Computed values

At the r²SCAN level, hcp Ru asymmetric 70° GB (10 -6 -4 1)/(8 -6 -2 -9) with interstitial F (MLIP stability rank 2/79 (rank 1 most stable), solute coverage 0.99 atoms/nm²) shows a d_min(F-Ru) of 2.18 Å, a Bader charge on the fluorine solute of -0.73 e and an atomic volume of the F solute (Voronoi) of 13.6 Å^3.